DFT-HSE06 run on β-SiC, P–H complex (P_{Si}–H_{i}), 3C polytype, charge +1, spin 1/2, about C3v symmetry, nucleus: C with 4 Si at 1.86 to 1.89 Å, 4.37 Å from the atom with the most spin, mean of 3 alike (remark: this charge is never the stable one) finished: principal ¹³C hyperfine value (smallest in size) = 21.0 MHz, principal ¹³C hyperfine value (middle in size) = 21.0 MHz, principal ¹³C hyperfine value (largest in size) = 25.9 MHz, core-polarization part of the isotropic ¹³C hyperfine coupling = -1.20 MHz